DFT results

crystal & space group & method & result \\
\hline
4H-SnS2 & P63mc & rev-vdW-DF2 & average volume per atom 23.1 Å^3/atom \\
barium silver vanadium sulfide BaAg2VS4 & I222 & BEEF-vdW & magnetization M 0.12 μ_B/atom \\